Calculated properties

Task: estimate the r²SCAN+rVV10 result for a Hf atom (in C11H13Hf; bonded to 11 C, and to 2 O of the surface) of reacted HfCp2Me2 (split into C11H13Hf (on O) and CH3 (on Mo)) on Mo(110), with half a layer of O in threefold hollows (2×1) (coverage 0.89 per nm²) (remark: other products may be lower).
Answer: distance from Hf to its nearest bonded C neighbour 2.29 angstrom, maximum Hf–C bond length 2.60 angstrom, minimum adsorbate–substrate bond length d(Hf–O) 2.24 angstrom, Hf-O bond length to surface (max) 2.35 angstrom and height along the surface normal, measured from the adsorbate-free slab's topmost heavy atom 2.0 angstrom

Task: estimate the DLPNO-CCSD(T)/CBS//B3LYP-D4 plus ωB97M-V/SMD solvation result for Si–N bond cleavage by aqueous HF2⁻ in the silicon nitride cluster model Si(NH2)2F-NHSiH3 (1 further explicit water, etchant at 1 mol/L, associative path) (remark: this method missed its lab check; with so few waters the separated reactants lie too high, so the etchant seems too reactive).
Answer: free energy of the pre-reaction complex with respect to the isolated reactants at 25 °C 26.2 kJ mol⁻¹, activation free energy ΔG‡ from the isolated reactants to TS1 at 25 °C (H transfer with formation of the Si-F bond) 45.2 kJ mol⁻¹, Gibbs free energy of the first intermediate (adduct) relative to the separated reactants at 25 °C 22.1 kJ mol⁻¹, Gibbs free energy of the second intermediate (adduct) relative to the separated reactants at 25 °C -12.5 kJ mol⁻¹, Gibbs energy ΔG of transition state 3 (silicon–fluorine bond formation) at 25 °C with respect to the reactants at infinite separation 33.6 kJ mol⁻¹ and ΔG(separated reactants → adduct IM3) at 25 °C -17.0 kJ mol⁻¹